Calculated properties

[HSE] C₁₂H₆N₄O₂Zn [Pc, No. 7]: theoretical minimum direct band gap = 3.12 eV, theoretical fundamental gap including spin–orbit effects = 3.09 eV
[HSE] lithium lanthanum rhodium oxide (LiLa₄RhO₈) [Cmmm, No. 65]: theoretical minimum direct band gap = 1.86 eV